First-principles data

Au₄Si (I4̄2m, tetragonal) was studied in r2SCAN, where its G equals 27 GPa and its Young's modulus E equals 76 GPa.